Calculated properties

r2SCAN predicts that CaCdLaAg [P4mm] has a V/N of 27.7 Å³ per atom.